First-principles data

At the r²SCAN+D3(BJ) level, rhombohedral CdBi2S4 (R-3m) shows a hole mass (harmonic mean over directions) of 1.434 m_e.

At the r²SCAN level, MoSeTe (Cm) shows an electron effective mass of 0.78 electron masses.

At the rSCAN level, trigonal TiTa3CN3 (P3m1) shows a density of states within about 0.2 eV of the Fermi level of 0.404 states/eV per atom.

According to r²SCAN, tetragonal Ti2TaNbCu2Al10 (I4/mmm) has a volume of 15.5 Å³ per atom.